DFT results

compound, theory, formation energy per atom [eV/atom]
CsCl-type TmZn, DFT (LDA), -0.4